Calculated properties

Task: estimate the MS-B86bl result for the MoNb2 (001) surface (I4/mmm, tetragonal) (4.9 Å thick).
Answer: calculated band-gap energy 0.00 eV